DFT results

formula	symmetry	functional	remark	mixing energy relative to Y$_2$Si$_3$Ge$_3$ and Sc$_2$Si$_3$Ge$_3$ in the C2/m structure [meV/atom]
YScSi$_3$Ge$_3$	C2/m, no. 12	WC	doubtful: it includes the strain energy of another functional's geometry	15.52